Computed values

At the r²SCAN level, Nb1 O4 Pb2 [I4/mmm] shows a mass density of 8.963 g cm⁻³, a mean NN distance of 2.143 Å, an a-axis length of 4.006 Å and an average nearest-neighbor distance at the 9-coordinate Pb site of 2.824 Å.

At the r²SCAN level, Ba3 Nb1 O9 Sr1 Ta1 [P3m1] ((0001) in-plane biaxial strain of +3%, no out-of-plane cell relaxation) shows a computed minimum direct energy gap of 3.460 eV.